Simulation summary

PtGeSb2Te5 (space group P3m1) / rev-vdW-DF2 / formation energy per atom -0.10 eV/atom
gamma-SnCu3 (space group Fm-3m) / MACE-MPA-0 (machine-learned potential) / formation energy per atom 0.06 eV/atom [experiment: SnCu3 (ε): formation enthalpy -30 kJ/mol]
PtNb3Si4 (space group Pm) / r2SCAN (remark: doubtful: it includes the strain energy of another functional's geometry) / formation energy per atom -0.44 eV/atom
IrCu2NiAl4 (space group Pmm2) / PBEsol / formation energy per atom -0.51 eV/atom
PbSiBi2 (space group P3m1) / PBE (remark: doubtful: it includes the strain energy of another functional's geometry) / formation energy per atom 0.37 eV/atom
ordered Hf0.5Ti0.5Se2 (space group P21/m), P21/m order with 25% unlike pairs / PBE / formation energy per atom -1.10 eV/atom
GaIn3SbAs3 (space group Pm) / SCAN / formation energy per atom -0.24 eV/atom
V3Zr10Ge (space group P63/mmc) / PBE / formation energy per atom -0.04 eV/atom
AsSbS3, sheet / PBEsol / formation energy per atom -0.17 eV/atom
Ta3HfC4 (space group Pm-3m) / MACE-MPA-0 (machine-learned potential) / formation energy per atom -0.77 eV/atom
Mo2TiHfSi4 (space group Pmm2) / rev-vdW-DF2 / formation energy per atom -0.31 eV/atom
CdPbS2 (space group R-3m) / LDA / formation energy per atom -0.66 eV/atom